Computed values

Q: What does r2SCAN give for ordered Sn$_{3}$CdTe$_{0.5}$Se$_{3.5}$ (space group #139)?
A: The cell volume per atom is 27 A^3/atom.

Task: estimate the HSE06 result for Co3 Cu1 S4 Se4 (space group #12) (+4.5% shear, axes [010] and [100]).
Answer: theoretical E$_{g}$ 0.0 eV

Task: estimate the MS-PBEl result for chi-WCo$_{3}$ (+1.2% equibiaxial strain in (0001)).
Answer: magnetization M 0.3 μB per atom

Q: What does r2SCAN give for Fe1 Mo3 (space group #223) (lattice fixed to that of V$_{3}$Fe) (remark: doubtful: two programs disagree under PBEsol)?
A: The largest single-site spin moment (m$_{max}$) is 2.005 μB.

Q: What does PET-OMat-S+D3(BJ) (machine-learned potential) give for wurtzite InAs (space group #186)?
A: The frequency of the lowest Γ-point optical mode (negative values denote imaginary frequencies) is 37.37 1/cm.

Experimentally, Al1 Cu3 (phase not stated) has a formation enthalpy of -16.8 kcal/mol (298 K).
Task: estimate the MACE-MPA-0 (machine-learned potential) result for Al1 Cu3 (space group #194).
Answer: formation energy -0.2 eV/atom

Task: estimate the rev-vdW-DF2 result for CF5NS2 (space group P-1) (-1% biaxial strain in the (100) plane).
Answer: m$_{e}$* 2.79 mₑ

Q: What does r2SCAN give for elpasolite-type Cs$_{2}$KAgF$_{6}$?
A: The formation energy is -2.3 eV/atom.

As measured, As (R-3m) has a = 3.77, c = 10.56 Å (A7) and a density of 5.73 g/cm³ (grey, trigonal, 298 K).
Q: What does r²SCAN+D3(BJ) give for α-As?
A: The unit-cell parameter a is 3.759 Å, the c is 10.54 Å, the density ρ is 5.784 g cm⁻³, the mean nearest-neighbor separation is 2.517 Å, the d$_{min}$(As–first shell) is 2.517 Å and the first-shell As bond distance (max.) is 2.517 Å.

Q: What does rev-vdW-DF2 give for Mo1 Re1 Se6 Ti1 (space group #8) (-2.4% equibiaxial strain in (010))?
A: The cell volume per atom is 20 A^3/atom.

Task: estimate the HSE06 result for Ca1 Cs1 Fe1 H6 Rb1 (space group #156).
Answer: C$_{33}$ 80.50 GPa, C$_{44}$ 6.49 GPa, Poisson's ratio ν$_{H}$ in the Hill approximation 0.235, polycrystalline longitudinal elastic wave velocity v$_{l}$ 3.316 km/s, S-wave velocity of the polycrystalline material 1.952 km/s and θ$_{D}$ from elastic constants 242.7 K

Q: What does HSE06 give for Al1 Ga1 In5 N7 (space group #160) (ε_[0001] = -0.5%, uniaxial)?
A: The theoretical minimum vertical band gap is 1.710 eV.